## AlAg5 (space group #123), uniaxial strain ∥ [100]: -1.5%
v2-sregTM results
density of states within about 0.2 eV of the Fermi level: 0.286 states/eV per atom